Task: estimate the TASK result for Bi_Se in Zn4S3Se (P63mc, No. 186) (sublattice concentration 1/6) (remark: doubtful: the moment doesn't fit the electron count, so bands are partly filled on this k-mesh).
Answer: total spin magnetic moment of the cell 0.750 μB and maximum site-projected spin moment 0.237 μB

Task: estimate the DFT-HSE06 result for KCsSiH6 (F-43m, No. 216).
Answer: calculated bandgap energy 3.21 eV